Computed values

DFT-HSE06 gives ordered MgTe0.75Se0.25 (Pm-3m, no. 221) a ρ_calc of 4.704 g cm⁻³, a mean nearest-neighbor separation of 2.911 angstrom, a length of lattice vector a of 5.822 angstrom, a mean separation ⟨d⟩ between selenium and its 6 closest neighbors of 2.911 angstrom and a mean separation ⟨d⟩ between tellurium and its 6 closest neighbors of 2.911 angstrom.

DFT-r2SCAN predicts that Ca2PtAu (Amm2, no. 38) has an electronic DOS in a window of about ±0.2 eV centered on the Fermi energy of 0.332 states/eV per atom and a mean magnitude of the group velocity on the Fermi surface of 7.095 10⁵ m/s.